[PBEsol+DMFT] trigonal Co10WNb in #149, under 4.5 GPa: largest long-lived d-shell local moment in the paramagnetic state = 0.465 μ_B, maximum equal-time d-shell moment = 1.731 μ_B, quasiparticle mass enhancement = 1.667
[MACE-MPA-0 (machine-learned potential)] monoclinic NbHfZnC in #10: G_Hill = 63.85 GPa, Hill-averaged Young's modulus = 163.5 GPa, ν (Hill average) = 0.281, isotropic aggregate V_P = 4.745 km/s, v_t (polycrystal) = 2.621 km/s, Debye characteristic temperature from elastic data = 348.1 K
[r²SCAN] orthorhombic MoHf2C2N in #44: mean atomic volume = 11.6 A^3/atom
[r²SCAN] tetragonal IrLaAs in #109, ε_[100] = -3%, uniaxial: computed energy gap = 0.00 eV; vs lab value: unstrained IrLaAs (I41md): band gap 0 eV (a metal, no gap)